CH3NH* → CH3N* + H* on Mo(110)
functional: r2SCAN+rVV10//rev-vdW-DF2
remark: the same calculation in rev-vdW-DF2 missed its lab check
intrinsic activation energy of the surface step, from the adsorbed reactant: 0.37 eV